compound, system, theory, remark, electron energy at the ionization cross section maximum [eV]
gaseous CH2I2, name: diiodomethane, binary-encounter-Bethe (BEB) theory on G0W0 levels//ωB97X-D3(BJ), not checked against measurements, 56
gaseous SiFCl, name: chlorofluorosilylene, binary-encounter-Bethe (BEB) theory on G0W0 levels//ωB97X-D3(BJ), not checked against measurements, 74
gaseous GeCl2, name: germanium dichloride, binary-encounter-Bethe (BEB) theory on G0W0 levels//ωB97X-D3(BJ), not checked against measurements, 63
gaseous AsClBr2, name: dibromochloroarsine, binary-encounter-Bethe (BEB) theory on G0W0 levels//ωB97X-D3(BJ), not checked against measurements, 62